At the ωB97X-D3(BJ) level, the ligand-exchange pathway from TiH₃F + SiH₄ to TiH₄ + SiH₃F in the gas phase shows a d(Ti-F) for the reacting bond of reactant 1 of 1.74 Å, a Mayer bond order in reactant 1 of the Ti–F bond involved in the reaction of 1.00, a q_Hirshfeld(Ti) in the first reactant of 0.62 e, a reacting Si-H bond distance in reactant 2 of 1.48 Å, a Mayer bond order of the reacting Si-H bond in the second reactant of 0.96 and a silicon partial charge in reactant 2 (Hirshfeld scheme) of 0.29 e.
According to ωB97X-D3(BJ), the transition state of the gas-phase protolysis TiFI3 + HI → TiI4 + HF (singlet path) has a d(Ti–F) of the breaking bond of 1.94 Å, a bond order (Mayer) of the Ti–F bond undergoing cleavage of 0.58, a d(H–I) of the breaking bond of 1.80 Å, a bond order (Mayer) of the H–I bond undergoing cleavage of 0.60, a r(Ti–I) for the bond being formed of 2.91 Å and a Mayer bond order of the developing titanium–iodine bond of 0.59.
At the ωB97X-D3(BJ) level, the encounter complex for gas-phase conversion of TiH₃F and BH₃ into TiH₄ and BH₂F by ligand exchange (S = 0) shows a scissile Ti–F bond distance of 1.75 Å, a MBO of the Ti–F bond that breaks in the reaction of 0.97, a scissile B–H bond distance of 1.27 Å, a MBO of the B–H bond that breaks in the reaction of 0.68, a Ti–H distance (bond formed in the reaction) of 1.93 Å and a Ti–H Mayer BO (bond made in the reaction) of 0.29.
At the ωB97X-D3(BJ) level, the TS of the ligand exchange RuOF₄(g) + TiCl₄(g) → RuOClF₃(g) + TiCl₃F(g) (singlet reaction channel) shows a r(Ti–F) for the bond being formed of 2.24 Å and a Mayer bond order of the developing titanium–fluorine bond of 0.22.